{"compound": "HgCd5O6", "space_group": "C2/m", "system": "Au_Cd (site 2 of 3), 1 in 15", "method": "vdW-DF3-opt1", "remark": "doubtful: it includes the strain energy of another functional's geometry", "substitutional energy [eV]": 2.76}
{"compound": "Ti2VCN2", "space_group": "I4mm", "system": "neutral V vacancy, 30-atom cell", "method": "DFT-PBEsol", "density of electronic states g(E) within roughly 0.4 eV on either side of the Fermi level [states/eV per atom]": 0.345}
{"compound": "CaCu2SiSe3Te", "space_group": "Cm", "method": "hybrid DFT (HSE06)", "orientationally averaged effective hole mass (harmonic average) [m₀]": 0.549}
{"compound": "Bi2Ge3O9", "space_group": "P63/m", "system": "Br substituting for O (next to 1 Ge), 1 in 18", "method": "r²SCAN+D3(BJ)-ATM", "total magnetic moment per cell [μ_B]": 1, "highest spin magnetic moment among all atomic sites [μ_B]": 0.148}
{"compound": "Sn2AuPd8", "space_group": "Immm", "method": "DFT (r2SCAN)", "density of electronic states g(E) within roughly 0.4 eV on either side of the Fermi level [states/eV per atom]": 0.399}
{"compound": "SnGa3IrScY2Ge", "space_group": "Pm", "method": "DFT (LDA)", "remark": "doubtful: it includes the strain energy of another functional's geometry", "formation energy from the elements [eV/atom]": -0.80}
{"compound": "Ti3SiCN", "space_group": "P-3m1", "system": "neutral B_i, 48-atom cell, from the pure elements", "method": "PET-OMat-S (machine-learned potential)", "defect formation enthalpy ΔH_f [eV]": 0.44}
{"compound": "MgCrF6", "space_group": "R-3", "method": "HSEsol", "remark": "doubtful", "calculated widest band gap in the vicinity of the Fermi level [eV]": 2.990}
{"compound": "GaAgMg2Ba", "space_group": "I4mm", "system": "neutral Ag_Ga, 25-atom cell", "method": "DFT-PBEsol", "density of electronic states g(E) within roughly 0.4 eV on either side of the Fermi level [states/eV per atom]": 0.669}
{"compound": "Ga4N2PAs", "space_group": "Amm2", "system": "Sb_As, 1 in 6", "method": "DFT (r2SCAN)", "a-axis length [Å]": 3.577, "lattice constant b [Å]": 7.166, "length of lattice vector c [Å]": 10.07, "average nearest-neighbor distance at the 4-coordinate dopant site [Å]": 2.472, "volumetric strain based on volume per atom [%]": 1.187}
{"compound": "Ir2Rh", "space_group": "P4/mmm", "system": "(110) surface, 7.6 Å film", "method": "SG4", "density of electronic states g(E) within roughly 0.2 eV on either side of the Fermi level [states/eV per atom]": 1.558}
{"compound": "VW2Ta2C5", "space_group": "I4/mmm", "system": "(110) face, 4.4 Å film", "method": "HISS", "density of electronic states g(E) within roughly 0.2 eV on either side of the Fermi level [states/eV per atom]": 0.362}
{"compound": "low-pressure Mg3BN3", "system": "Ge_Mg (4-fold site), 1 in 24", "method": "GW (G0W0@r²SCAN)", "calculated widest band gap in the vicinity of the Fermi level [eV]": 1.599, "calculated gap between the highest occupied and lowest unoccupied levels [eV]": 1.599}
{"compound": "Mg2Pd4AuBi", "space_group": "R-3m", "system": "neutral Mg-on-Bi antisite, 32-atom cell, from the pure elements", "method": "r²SCAN+SOC", "defect formation enthalpy ΔH_f [eV]": -1.16}
{"compound": "2H-NiBaO3", "space_group": "P63/mmc", "system": "Be_O, 1 in 18", "method": "DD-r²SCANH", "remark": "doubtful", "calculated widest band gap in the vicinity of the Fermi level [eV]": 0.947}
{"compound": "Fe5B2Si", "space_group": "I4/mcm", "system": "Cd_Si, 1 in 4", "method": "DFT (r2SCAN)", "a-axis length [Å]": 5.587, "length of lattice vector c [Å]": 10.43, "average nearest-neighbor distance at the 10-coordinate dopant site [Å]": 2.527, "volumetric strain based on volume per atom [%]": 3.273}